Computed values

r²SCAN on r²SCAN+rVV10 geometries gives a free-standing (001) film of 6 cation layers cut from monoclinic (P21/c) Hf0.5Zr0.5O2 (Hf and Zr in alternate planes, at -3% biaxial strain, bare) (remark: not checked against measurements) an E<sub>surf</sub> (mean of both faces, relative to the equally strained crystal) of 1.51 J m⁻², a relative energy (unstrained monoclinic P21/c bulk taken as zero) of 487.4 meV per cation, a bulk energy difference ΔE (equally strained parent crystal minus unstrained monoclinic P21/c) of 94.4 meV per cation and an absolute value of the vacuum-level discontinuity across the film of 0.11 eV. one-shot HSE06 on r²SCAN+rVV10 orbitals and geometries gives a free-standing (111) slab of polar orthorhombic (Pca21) HfO<sub>2</sub> with 5 cation layers (c as the polar axis, uptake of 2 H<sub>2</sub>O per surface plus transfer of 1 H⁺ from the positive to the negative surface, cell area 45 Å²) (remark: not checked against measurements) an E<sub>surf</sub> (mean of both faces, relative to the crystal and free H2O at 0 K) of 0.37 J m⁻², an energy measured from the monoclinic (P21/c) bulk and a reservoir of free H<sub>2</sub>O at 0 K of 175.7 meV per cation, a polymorph energy of the bulk from which the slab was cut, measured from the monoclinic (P21/c) bulk of 71.9 meV per cation and a ΔE<sub>ads</sub> per cell for H<sub>2</sub>O on the clean film (negative for exothermic adsorption) of -5.530 eV. HSE06 on r²SCAN+rVV10 geometries predicts that a free-standing (010) film of 6 cation layers cut from polar orthorhombic (Pca21) ZrO2 (polar axis c, 1×2 cell, bare) (remark: not checked against measurements) has an E<sub>surf</sub> (mean of both faces) of 1.69 J m⁻², an energy with respect to the bulk monoclinic (P21/c) phase of 534.1 meV per cation, a polymorph energy of the bulk from which the slab was cut, measured from the monoclinic (P21/c) bulk of 62.7 meV per cation and an absolute value of the vacuum-level discontinuity across the film of 0.75 eV.